Task: estimate the HSE06 on r2SCAN geometries result for an O atom (bonded to 3 Ga; 3.10 Å from the defect) at interstitial H (charge -1; as H on metal; nearest metals Ga at 1.8 Å, In at 2.0 Å, Ga at 2.9 Å, In at 2.9 Å and In at 3.0 Å) in amorphous-phase InGaZnO<sub>4</sub> (remark: such values missed their lab check; a learned potential made the glass; usually not the lowest form at this charge).
Answer: C_Q(¹⁷O) 3.79 MHz